First-principles data

Formula, Symmetry, Method, Result
YAu3B2, P6/mmm, DFT (r2SCAN), mass density 12.53 g/cm3; ⟨d_NN⟩ 2.483 angstrom; cell parameter a 5.731 angstrom; unit-cell parameter c 3.269 angstrom; ⟨d⟩ from the Au site to its 4 NNs 2.325 angstrom
Pd3PtAg2Ga2, I4mm, DFT (r2SCAN), mass density 11.84 g/cm3; ⟨d_NN⟩ 2.656 angstrom; cell parameter a 4.135 angstrom; unit-cell parameter c 14.27 angstrom; average bond length from Pt to its 13 closest atoms 2.825 angstrom; average bond length from Pd to its 13 closest atoms 2.822 angstrom
ordered Mg0.5Cd0.25Zn0.25Se0.75S0.25, Cm, DFT (r2SCAN), mass density 4.109 g/cm3; ⟨d_NN⟩ 2.448 angstrom; cell parameter a 8.299 angstrom; lattice parameter b 8.317 angstrom; unit-cell parameter c 7.114 angstrom; conventional-cell β 125.4 degrees
GeAlGaO4, Cc, DFT (r2SCAN), mass density 3.885 g/cm3; ⟨d_NN⟩ 1.777 angstrom; cell parameter a 5.022 angstrom; lattice parameter b 9.699 angstrom; unit-cell parameter c 8.191 angstrom; conventional-cell β 90.05 degrees
Ta5Cu, Cmmm, DFT (r2SCAN), mass density 15.67 g/cm3; ⟨d_NN⟩ 2.779 angstrom; cell parameter a 4.480 angstrom; lattice parameter b 10.23 angstrom; unit-cell parameter c 4.479 angstrom; ⟨d⟩ from the Cu site to its 8 NNs 2.783 angstrom
MnIn, P6/mmm, DFT (r2SCAN), mass density 6.613 g/cm3; ⟨d_NN⟩ 2.820 angstrom; cell parameter a 5.607 angstrom; unit-cell parameter c 4.697 angstrom; ⟨d⟩ from the In site to its 6 NNs 2.836 angstrom
Ca2ZnO3, Cc, DFT (r2SCAN), mass density 3.493 g/cm3; ⟨d_NN⟩ 2.070 angstrom; cell parameter a 6.072 angstrom; lattice parameter b 10.56 angstrom; unit-cell parameter c 6.044 angstrom; conventional-cell β 108.3 degrees
Ba3MoO6, R-3, hybrid DFT (HSE06), mass density 5.501 g/cm3; ⟨d_NN⟩ 2.135 angstrom; cell parameter a 10.27 angstrom; unit-cell parameter c 11.99 angstrom; ⟨d⟩ from the Ba site to its 6 NNs 2.659 angstrom
ScLu2TaO7, Cmcm, DFT (r2SCAN), mass density 8.433 g/cm3; ⟨d_NN⟩ 2.065 angstrom; cell parameter a 7.286 angstrom; lattice parameter b 10.27 angstrom; unit-cell parameter c 7.243 angstrom; average bond length from Sc to its 8 closest atoms 2.396 angstrom
YCdCu, I4mm, DFT (r2SCAN), mass density 7.089 g/cm3; ⟨d_NN⟩ 2.847 angstrom; cell parameter a 3.392 angstrom; unit-cell parameter c 10.79 angstrom; ⟨d⟩ from the Cd site to its 14 NNs 3.206 angstrom
ordered Hf2.5Ti0.5In, C222, DFT (r2SCAN), mass density 11.46 g/cm3; ⟨d_NN⟩ 3.007 angstrom; cell parameter a 6.042 angstrom; lattice parameter b 9.293 angstrom; unit-cell parameter c 6.040 angstrom; average bond length from Ti to its 12 closest atoms 3.107 angstrom
Cs2PdSe2, Immm, DFT (r2SCAN), mass density 5.375 g/cm3; ⟨d_NN⟩ 2.977 angstrom; cell parameter a 3.862 angstrom; lattice parameter b 7.900 angstrom; unit-cell parameter c 10.74 angstrom; ⟨d⟩ from the Se site to its 2 NNs 2.516 angstrom